{"formula": "BiSb", "sg": "P21/m", "case": "Pb substituting for Bi, 25% Pb", "xc": "revTPSS", "calculated energy of the lowest unoccupied state relative to the highest occupied state [eV]": 0.000}
{"formula": "CoCuTe4", "sg": "#14", "case": "(001)-oriented surface, 6.3 Å film", "xc": "PBEsol", "surface formation energy [J/m²]": 0.5}
{"formula": "Si4C3Ge", "sg": "#215", "case": "P incorporated on the Si sublattice (PSi), 1 in 32", "xc": "r2SCAN+D3(BJ)", "remark": "doubtful", "substitutional energy [eV]": 0.4}
{"formula": "HfGe2TiO8", "sg": "I-4", "xc": "PBEsol", "mean atomic volume [Å3/atom]": 10}
{"formula": "Al4As3Sb", "sg": "Cm", "case": "(010) surface, 8.2 Å film", "xc": "PBEsol", "surface formation energy [J/m²]": 0.7}
{"formula": "nickel metaphosphate", "sg": "#162", "case": "neutral H at an interstitial site (H_{i}), 27-atom cell", "xc": "r2SCAN", "remark": "not the ground state", "calculated energy of the lowest unoccupied state relative to the highest occupied state [eV]": 0.000}
{"formula": "Mg3Zn2O5", "sg": "C2/m", "case": "(100) surface, 8.6 Å film", "xc": "rigid-ion Morse (force field)", "surface formation energy [J/m²]": 2.8}
{"formula": "FeNi2", "sg": "P2/m", "case": "(001) surface, 6.0 Å film", "xc": "PBEsol", "work function Φ [eV]": 5.1}
{"formula": "gold monosulfide", "case": "(10-10) thin film, about 10 Å thick", "xc": "PBE", "calculated electronic band gap [eV]": 0.0}
{"formula": "ThPd", "sg": "#62", "xc": "r2SCAN+SOC", "DOS near EF (about ±0.2 eV) [states/eV per atom]": 0.823}
{"formula": "Ta6InPb", "sg": "#200", "case": "neutral vacant Pb site (VPb), 32-atom cell", "xc": "PBE", "mean radial shift ⟨Δr⟩ of the defect's first neighbours (negative if inward) [Å]": -0.146, "maximum host-atom displacement [Å]": 0.160}
{"formula": "GaAlNAs", "sg": "#156", "case": "(11-20)-oriented surface, 5.4 Å film", "xc": "r2SCAN", "surface formation energy [J/m²]": 0.4}
{"formula": "ε-hafnium dihydride", "sg": "#139", "case": "(100)-oriented surface, 3.5 Å film", "xc": "r2SCAN", "work function Φ [eV]": 3.0}
{"formula": "ordered Sn0.75Ge0.25O2", "sg": "#71", "case": "N incorporated on the O sublattice (NO) (site 3 of 3), 1 in 16", "xc": "SevenNet-l3i5 (machine-learned potential)", "substitutional energy [eV]": 4.6}
{"formula": "layered hexagonal aluminum nitride", "case": "(0001)-oriented surface, 10.5 Å film", "xc": "LDA", "CBM depth below vacuum [eV]": 2.3, "experiment": "AlN (P63mc): electron affinity = 1.9 eV"}
{"formula": "TaWC", "sg": "#156", "case": "(11-20)-oriented surface, 7.7 Å film", "xc": "PBEsol", "DOS near EF (about ±0.2 eV) [states/eV per atom]": 0.738}